DFT results

MoV₂Nb₈ in C2/m, #12, (100) surface plane, 15.1 Å film
functional: hybrid DFT (HSE06)
theoretical band gap Eg: 0.00 eV

MgO in Fm-3m
functional: hybrid DFT (HSE06)
theoretical band gap Eg: 6.56 eV
expt.: band gap = 7.6 eV

In2SeS in Pmn21, (110) surface, 3.8 Å film
functional: HSE12
theoretical band gap Eg: 1.84 eV

AlGa₂Pt₂ in P-3m1, #164, (10-10) surface plane, 11.0 Å film
functional: MS-PBEl
theoretical band gap Eg: 0.00 eV